With r²SCAN+DMFT on the frontier bands at 600 K, we obtain for Cs1 Fe3 Mo2 O11 (space group P321, no. 150) (bands: r2scan, kelvin: 600) an instantaneous local moment along one axis by DMFT on the frontier bands of 4.93 μB.